Simulation summary

Ba2Sr2As2O [I4/mmm, no. 139] | MACE-MPA-0 (machine-learned potential) | E_form -1.66 eV per atom
Cs2FCl [R-3m] | hybrid DFT (HSE06) | E_form -2.37 eV per atom